Formula; Symmetry; Method; Bulk modulus B [GPa]
V2HfC2; Immm, orthorhombic; HSE; 220
ZnCoTi2; P4/mmm, tetragonal; PET-OMat-S (machine-learned potential); 134